isolated neutral Cr–Xe atom pair, zero of energy at infinitely separated atoms, lowest electronic state obtained / scalar-relativistic Hartree-Fock (remark: not checked against measurements) / interaction energy (0.7 Å apart) 664.4 eV / interaction energy (0.8 Å apart) 422.9 eV / interaction energy (0.9 Å apart) 280.4 eV / interaction energy (1 Å apart) 187.4 eV / interaction energy (1.1 Å apart) 125.5 eV / interaction energy (1.2 Å apart) 85.52 eV
H atom elimination from SbH2Cl upon gas-phase electron capture to leave the SbHCl⁻ anion / B2GP-PLYP-D3(BJ)//ωB97X-D3(BJ) (remark: not checked against measurements) / thermochemical threshold energy at 0 K 1.03 eV
amorphous SiO2 with 4.1 OH per nm², gain peak (mostly the umbrella of CH3 bonded to Si) in the infrared difference spectrum (after less before, reacting groups only, field normal to the surface, 20 cm-1 line width) of the step O-H* + SiMe3Cl → O-SiMe3* + HCl, 1.5 nm² cell / r2SCAN+rVV10 (remark: such values missed their lab check in r2SCAN+rVV10; one small patch, and a learned potential made the glass; the product may have lower forms) / harmonic wavenumber 1279 cm-1
gaseous Ni(CO)3(N2), name: tricarbonyl(dinitrogen)nickel / ωB97M-V//ωB97X-D3(BJ) (remark: not checked against measurements) / adiabatic electron affinity (the anion is in loosely held pieces) 0.77 eV / anion vertical detachment energy (the anion is in loosely held pieces) 1.07 eV
zinc-blende AlAs (No. 216), Al on the As site, minimum-energy configuration at every charge state / DFT-r2SCAN (remark: not checked against measurements) / isotropic principal value of the elastic dipole (positive if it expands the crystal) (charge +1, Fermi level at the valence band top) 5.1 eV
amorphous In-Ga-Zn oxide (In:Ga:Zn = 3:2:1), O atom (bonded to 3 In and 1 Ga; 3.27 Å from the defect) at interstitial H (charge -1; as H on metal; nearest metals Ga at 1.6 Å, In at 2.5 Å, In at 2.7 Å, Ga at 3.2 Å and Ga at 3.3 Å) / DFT-r2SCAN (remark: such values missed their lab check; a learned potential made the glass; usually not the lowest form at this charge; includes a lasting rearrangement of the glass; the sign means little, as η is near 1) / quadrupole coupling C_Q of ¹⁷O 2.01 MHz / field-gradient asymmetry η 0.96
gas-phase dissociation Hdmamp → (CH3)2NCH2C(CH3)2 + OH, parent molecule: 1-dimethylamino-2-methyl-2-propanol / PBE0-D3(BJ)//ωB97X-D3(BJ) (remark: not checked against measurements) / bond dissociation energy at 0 K 3.82 eV
InGaZnO4 (No. 10), Hf substitutional on In complexed with a vacancy on the Ga sublattice, Ga and Zn ordered in rows, charge -1, spin 1/2, on the In site with 6 O at a mean 2.19 Å, about C1 symmetry, nucleus: Hf with 7 O at 1.97 to 2.41 Å, part of the defect, 4.5 Å from the atom with the most spin / DFT-HSE06 (remark: the isotropic part lacks core polarization) / principal ¹⁷⁷Hf hyperfine value (smallest in size) -0.15 MHz / principal ¹⁷⁷Hf hyperfine value (middle in size) -0.27 MHz / principal ¹⁷⁷Hf hyperfine value (largest in size) -0.34 MHz
(2,4-dimethylpentadienyl)(ethylcyclopentadienyl)ruthenium adsorbed on TiN(111), with a full layer of NH in the places of the next N, intact molecule, surface coverage 1.08 nm^-2 / vdW-DF2 (remark: not checked against measurements; an idealized termination) / adsorption energy (negative if bound) -0.83 eV
amorphous In-Ga-Zn oxide (In:Ga:Zn = 1:1:2), O atom (bonded to 1 Ga and 3 Zn; 3.92 Å from the defect) at interstitial H (charge +1; as a hydroxyl; nearest metals Ga at 2.3 Å, Zn at 2.4 Å, Zn at 2.5 Å, Zn at 2.6 Å and In at 3.1 Å) / DFT-r2SCAN (remark: not checked against measurements; a learned potential made the glass; without the cell's charged background, about 0.2 eV higher per unit of positive charge; with the core hole its sign may differ) / initial-state O 1s binding-energy shift (relative to its element's mean in the defect-free film) 0.58 eV / initial-state O 1s binding-energy shift (relative to the same atom without the defect) 0.14 eV
an N dangling bond (backed by two Si) near the interface of SiO2 on Si3N4 (model 2), 5.1 Å into the amorphous Si3N4 from interface 1 / TASK (remark: one site in one model; the glass itself may hold the carrier; the same calculation in HSE06 missed its lab check) / transition level above valence band of amorphous Si3N4 (0/-1) 0.46 eV
anatase TiO2 with 2 Dy for Ti and 1 O vacancy in 8 formula units, lowest arrangement found, stress-free, space group P1, the ideal anatase cell's axes a ≤ b, single domain at 0 K and fixed strain / r2SCAN+rVV10 with PBEsol's Born charges and ε∞ (remark: this method missed its lab check; the anatase cell is probably only metastable; the anatase cell is partly reconstructed) / lowest principal static permittivity 15.1 / middle principal static permittivity 22.3 / highest principal static permittivity 25.0
a-MoO3 surface (4.1 OH nm⁻²) representing the native oxide of molybdenum, reaction AcOH → OAc* + H* (by O-H scission; AcOH = acetic acid), lateral cell area 1.46 nm², under 10 Pa of gas / transition-state theory on rev-vdW-DF2//r2SCAN+rVV10 (remark: this method missed its lab check on sticking probabilities; a lower path may exist; one patch of a glass that a learned potential made; with estimated vibrations) / log10 of the rate constant of the reaction from the adsorbed state in s⁻¹ (250 °C) 6.3
reaction Al(EtCp)Cl2* → AlCl2* + (EtCp)* on Al/Co-terminated CoAl(110) / r2SCAN+rVV10//rev-vdW-DF2 (remark: the same calculation in rev-vdW-DF2 missed its lab check; the energy of spin polarization is rev-vdW-DF2's; the program warned about an electronic state; the slab's lower magnetic state isn't used) / activation barrier from the adsorbed reactant 0.69 eV / energy of the transition state relative to the gas-phase reactant -2.99 eV
surface-bound SiI on (210)-oriented TiSi (silicon termination, axial lengths b < c < a) / r2SCAN+rVV10//rev-vdW-DF2 (remark: the same calculation in rev-vdW-DF2 missed its lab check) / formation energy (against SiH4(g), HI(g) and H2(g)) -1.20 eV
zinc-blende InAs, Li substitutional on In / HSE06 + a hydrogenic model with r2SCAN's band mass (remark: spin-orbit coupling matters here, and is left out; this method missed its lab check) / transition level above valence band (0/-1) 0.02 eV / transition level below conduction band (0/-1) 0.40 eV / transition level above valence band (-1/-2) 0.09 eV / transition level below conduction band (-1/-2) 0.33 eV
perovskite NdInO3, stress-free, space group Pnma, pseudocubic axes a ≤ b ≤ c / PBEsol on r2SCAN+rVV10 geometries (remark: not checked against measurements) / mean Born effective charge of O along a -2.31 e / mean Born effective charge of O along b -2.51 e / mean Born effective charge of O along c -2.51 e
phosphosilicate glass with one P to eight Si (modelled as Si32P4O74), reaction P-O + H2 → P-H + H-O of one molecule with one P-O bond, at one 1.59 Å bond picked as typical, with the attacked P bonded to 4 O, and the leaving O to 2 P at an angle of 133° to the bond / r2SCAN+rVV10 (remark: not checked against measurements; the glass is a bond-switching model) / energy of the molecule beside the bond before it reacts (relative to the free gas and the empty glass) -0.09 eV
free-standing (010) slab of monoclinic (P21/c) ZrO2 with 8 cation layers, clean surface / one-shot HSE06 on r2SCAN+rVV10 orbitals and geometries (remark: this method missed its lab check; the k-mesh can miss a band edge) / ionisation energy (from the bulk band edge, mean of both faces) 8.81 eV
BN (F-43m), in tension along [111], other stresses relaxed / DFT-r2SCAN / distance between the B-N neighbours that the load stretches most (at 0% tensile strain) 1.563 Å / distance between the B-N neighbours that the load stretches most (at 1% tensile strain) 1.579 Å / distance between the B-N neighbours that the load stretches most (at 2.5% tensile strain) 1.605 Å / distance between the B-N neighbours that the load stretches most (at 5% tensile strain) 1.653 Å / distance between the B-N neighbours that the load stretches most (at 7.5% tensile strain) 1.712 Å / distance between the B-N neighbours that the load stretches most (at 8.8% tensile strain) 1.751 Å
chlorine substituting for oxygen in amorphous indium gallium zinc oxide (In:Ga:Zn = 1:3:2), original O coordination: 1 Ga at 1.79 Å, 2 Zn at 1.94 and 2.10 Å, 1 In at 2.41 Å, electron chemical potential at the CBM, referred to half a molecule each of Cl2 and O2 / DFT-r2SCAN (remark: a learned potential made the glass; not checked against measurements; one site in one model) / formation energy (charge +1) 2.23 eV
a-Si3N4 with an areal density of 4.3 per nm² for NH2 and 4.3 per nm² for NH, reaction N-H* + RuCpEt(CO)2 → N-RuEt(CO)2* + CpH (RuCpEt(CO)2 = dicarbonyl(cyclopentadienyl)(ethyl)ruthenium) at a full inhibitor layer of acetic acid (bound by AcOH + NH2* → C2H3O2* + NH3; 4.3 per nm²), less one molecule per cell,, surface cell area 1.16 nm² / rev-vdW-DF2//r2SCAN+rVV10 (remark: not checked against measurements; its edge-sharing tetrahedra may be unusually reactive; one patch of a glass that a learned potential made; the slab has a lower form) / transition-state energy (relative to the separated reactants) 1.77 eV / activation barrier (from the adsorbed state) 2.50 eV / shift of the transition-state energy by the inhibitor (inhibited less uninhibited surface, each at its best site) 0.89 eV / reaction energy (from the separated reactants to the adsorbed products) 1.28 eV / reaction energy (from the separated reactants to the separated products) 1.51 eV
reactant complex of the gas-phase reaction Al(CH3CH(CH3)O)(CH3)2 + Si(NH2)(OSiH3)3 → Al(NHSi(OSiH3)3)(CH3CH(CH3)O)(CH3) + CH4, singlet; second reactant: a molecular model of an amino group on oxide; surface modeled: silicon oxynitride / ωB97X-D3(BJ) / H-C distance (bond that the reaction forms) 2.97 Å / H-C Mayer bond order (bond that the reaction forms) 0.00
the gas-phase reaction Sn(iPr)(NMe2)3 + HF → SnF(NMe2)3 + C3H8 / transition-state theory on ωB97M-V//PBE0-D3(BJ) (remark: not checked against measurements; the barrier from the reactants' complex may be much higher) / log10 of the rate per molecule in s⁻¹ under 100 Pa of the co-reactant (200 °C) -7.5 / log10 of the rate per molecule in s⁻¹ under 100 Pa of the co-reactant (300 °C) -5.7 / log10 of the rate per molecule in s⁻¹ under 100 Pa of the co-reactant (400 °C) -4.4